DFT results

formula, system, theory, remark, electric quadrupole coupling constant C_Q of the O-17 nucleus [MHz]
amorphous phase of InGaZnO4 (270 K/ps quench), "O atom (bonded to 1 Ga and 2 Zn; to 1 Ga and 3 Zn without the defect; 3.72 Å from the defect) at interstitial H (charge -1; as a hydroxyl; nearest metals Zn at 2.1 Å, Ga at 2.3 Å, Ga at 2.5 Å, In at 2.9 Å and In at 3.2 Å)", HSE06 on r2SCAN geometries, "such values missed their lab check; a learned potential made the glass; metals trap two of the electrons, and in HSE06 such forms are almost never as stable as charge +1; includes a lasting rearrangement of the glass", 4.75